triclinic ScO2 (space group #2)
functional: r²SCAN+D3(BJ)
electronic density of states near the Fermi level (within about 0.2 eV): 0.311 states/eV per atom

tetragonal Pt2Hf (space group #139)
functional: r²SCAN+D3(BJ)+SOC
electronic density of states near the Fermi level (within about 0.2 eV): 0.595 states/eV per atom
avg. Fermi velocity v_F: 3.703 10⁵ m/s